First-principles data

At the DFT (r2SCAN) level, a C-on-Cl substitution (C_Cl) in ClLa5Sn3 [P63/mcm] (1 out of 4) shows a DOS within ~0.4 eV of EF of 0.645 states/eV per atom.
At the HSE03 level, a neutral S antisite on the Al site (S_Al) in AlS2Sn [R-3m] (28-atom supercell) shows a DOS within ~0.4 eV of EF of 0.138 states/eV per atom.